{"compound": "bare copper(111)", "system": "RuO4 adsorbed, in-plane cell area 0.88 nm²", "method": "RPBE//r2SCAN+rVV10", "remark": "not checked against measurements", "adsorption energy for molecular (undissociated) adsorption, negative if favourable [eV]": -0.97}
{"compound": "Si(100)-(2×1), with one Cl on each dimer atom", "system": "B2H6 adsorbed, 1.18 nm² cell", "method": "HSE06-D3(BJ)//r2SCAN+rVV10", "remark": "not checked against measurements", "adsorption energy for molecular (undissociated) adsorption, negative if favourable [eV]": -0.20}
{"compound": "bare tungsten(110)", "system": "tricarbonyl(2,3-dimethylbutadiene)ruthenium adsorbed, in-plane cell area 1.13 nm²", "method": "rev-vdW-DF2//r2SCAN+rVV10", "remark": "this method missed its lab check on desorption", "adsorption energy for molecular (undissociated) adsorption, negative if favourable [eV]": -5.03}
{"compound": "amorphous HfO2 surface bearing 6.7 OH groups per nm²", "system": "MoOF4 adsorbed, in-plane cell area 1.19 nm²", "method": "optB88-vdW//r2SCAN+rVV10", "remark": "not checked against measurements; includes a rearrangement of the surface; one patch of a glass that a learned potential made; the adsorbed molecule has a nearly broken bond", "adsorption energy for molecular (undissociated) adsorption, negative if favourable [eV]": -2.20}
{"compound": "amorphous WO3 surface bearing 4.1 OH groups per square nanometer, a model of the native oxide on W metal", "system": "HfCl4 adsorbed on a full inhibitor layer of bis(dimethylamino)dimethylsilane (bound by SiMe2(NMe2)2 + 2 H* → SiC4H13N* + C2H7N; 2.0 per nm²), in-plane cell area 1.46 nm²", "method": "rev-vdW-DF2//r2SCAN+rVV10", "remark": "not checked against measurements; one patch of a glass that a learned potential made; other bonds change too", "adsorption energy for molecular (undissociated) adsorption, negative if favourable [eV]": -1.09}
{"compound": "amorphous Al2O3 surface bearing 7.2 OH groups per nm²", "system": "Mo(C6H6)2 adsorbed on a full inhibitor layer of acetic acid (bound by AcOH + OH* → C2H3O2* + H2O; 5.4 per nm²), less one molecule per cell,, in-plane cell area 1.11 nm²", "method": "optB88-vdW//r2SCAN+rVV10", "remark": "not checked against measurements; a structure isn't fully relaxed; one patch of a glass that a learned potential made; the reference layer relaxed to a lower form; the slab has a lower form", "adsorption energy for molecular (undissociated) adsorption, negative if favourable [eV]": -1.00}
{"compound": "bare molybdenum(110)", "system": "MoCl5 adsorbed on a full inhibitor layer of p-toluidine (bound by toluidine → C7H8N* + ½ H2; 2.0 per nm²), less one molecule per cell,, in-plane cell area 1.54 nm²", "method": "r2SCAN+rVV10", "remark": "not checked against measurements", "adsorption energy for molecular (undissociated) adsorption, negative if favourable [eV]": -5.73}
{"compound": "AlN(0001) with 3/4 ML NH2 and 1/4 ML NH3 on the top-layer Al atoms", "system": "tricarbonyl(trimethylenemethane)ruthenium adsorbed, in-plane cell area 1.00 nm²", "method": "HSE06-D3(BJ)//r2SCAN+rVV10", "remark": "not checked against measurements; the polar slab has an unscreened field", "adsorption energy for molecular (undissociated) adsorption, negative if favourable [eV]": -0.54}
{"compound": "amorphous Si3N4, surface groups: 4.3 NH2/nm² + 4.3 NH/nm²", "system": "trimethylamine adsorbed, in-plane cell area 1.16 nm²", "method": "r2SCAN+rVV10", "remark": "not checked against measurements; one patch of a glass that a learned potential made; the slab has a lower form", "adsorption energy for molecular (undissociated) adsorption, negative if favourable [eV]": -0.56}
{"compound": "pristine TiN(100)", "system": "(1-ethyl-1,4-cyclohexadiene)(ethylbenzene)ruthenium adsorbed on a full inhibitor layer of acetic acid (bound by AcOH → C2H3O2* + ½ H2; 5.6 per nm²), in-plane cell area 1.78 nm²", "method": "rev-vdW-DF2//r2SCAN+rVV10", "remark": "not checked against measurements; its electronic state is in doubt", "adsorption energy for molecular (undissociated) adsorption, negative if favourable [eV]": -0.46}
{"compound": "bare TiC(100)", "system": "H2 adsorbed, 1.21 nm² cell", "method": "optB88-vdW//r2SCAN+rVV10", "remark": "not checked against measurements", "adsorption energy for molecular (undissociated) adsorption, negative if favourable [eV]": -0.13}
{"compound": "bare ruthenium(0001)", "system": "bis(ethylcyclopentadienyl)ruthenium adsorbed on a full inhibitor layer of iodoethane (bound by EtI → C2H4* + I* + ½ H2; 2.5 per nm²), in-plane cell area 1.57 nm²", "method": "optB88-vdW//r2SCAN+rVV10", "remark": "not checked against measurements", "adsorption energy for molecular (undissociated) adsorption, negative if favourable [eV]": -1.05}
{"compound": "wurtzite CoO(0001) with 5.7 bridging OH per nm² (a model of cobalt's native oxide)", "system": "tetrakis(dimethylamido)hafnium adsorbed on a full inhibitor layer of butanethiol (bound by BuSH + OH* → C4H9S* + H2O; 5.7 per nm²), less one molecule per cell,, 1.40 nm² cell", "method": "HSE06-D3(BJ)//r2SCAN+rVV10", "remark": "not checked against measurements", "adsorption energy for molecular (undissociated) adsorption, negative if favourable [eV]": -0.58}
{"compound": "hydroxylated m-ZrO2(-111), bridging OH coverage 4.5 nm⁻²", "system": "bis(dimethylamino)dimethylsilane adsorbed, in-plane cell area 1.33 nm²", "method": "ωB97M-V//r2SCAN+rVV10", "remark": "not checked against measurements; includes a rearrangement of the surface", "adsorption energy for molecular (undissociated) adsorption, negative if favourable [eV]": -1.74}
{"compound": "amorphous SiO2 surface bearing 4.1 OH groups per nm²", "system": "(2,4-dimethylpentadienyl)(ethylcyclopentadienyl)ruthenium adsorbed on a full inhibitor layer of bis(dimethylamino)dimethylsilane (bound by SiMe2(NMe2)2 + H* → SiC4H12N* + C2H7N; 2.1 per nm²), less one molecule per cell,, in-plane cell area 1.45 nm²", "method": "r2SCAN+rVV10", "remark": "not checked against measurements; one patch of a glass that a learned potential made; the reference layer relaxed to a lower form; the slab has a lower form", "adsorption energy for molecular (undissociated) adsorption, negative if favourable [eV]": -0.88}
{"compound": "amorphous TiO2 surface bearing 4.1 OH groups per nm²", "system": "MoO2Cl2 adsorbed on a full inhibitor layer of butanethiol (bound by BuSH + OH* → C4H9S* + H2O; 2.7 per nm²), in-plane cell area 1.46 nm²", "method": "HSE06-D3(BJ)//r2SCAN+rVV10", "remark": "not checked against measurements; one patch of a glass that a learned potential made", "adsorption energy for molecular (undissociated) adsorption, negative if favourable [eV]": -1.48}
{"compound": "clean CoSi2(111) terminated by a Si-Co-Si trilayer", "system": "tetrakis(dimethylamido)hafnium adsorbed, in-plane cell area 1.10 nm²", "method": "r2SCAN+rVV10", "remark": "not checked against measurements", "adsorption energy for molecular (undissociated) adsorption, negative if favourable [eV]": -3.89}
{"compound": "Mo native oxide, modeled as a-MoO3 with 4.1 OH/nm²", "system": "(cyclopentadienyl)tris(dimethylamido)hafnium adsorbed, in-plane cell area 1.46 nm²", "method": "rev-vdW-DF2//r2SCAN+rVV10", "remark": "not checked against measurements; an electron probably moves on adsorption; one patch of a glass that a learned potential made", "adsorption energy for molecular (undissociated) adsorption, negative if favourable [eV]": -1.11}
{"compound": "bare NiAl(110)", "system": "MoO2Cl2 adsorbed, 0.92 nm² cell", "method": "optB88-vdW//r2SCAN+rVV10", "remark": "not checked against measurements; a structure isn't fully relaxed", "adsorption energy for molecular (undissociated) adsorption, negative if favourable [eV]": -2.52}
{"compound": "bare C54-TiSi2(001)", "system": "HfCl4 adsorbed on a full inhibitor layer of bis(dimethylamino)dimethylsilane (bound by SiMe2(NMe2)2 → SiC4H12N* + C2H6N*; 1.3 per nm²), less one molecule per cell,, 1.57 nm² cell", "method": "rev-vdW-DF2//r2SCAN+rVV10", "remark": "not checked against measurements; includes a rearrangement of the surface; its electronic state is in doubt; the slab has a lower form", "adsorption energy for molecular (undissociated) adsorption, negative if favourable [eV]": -3.62}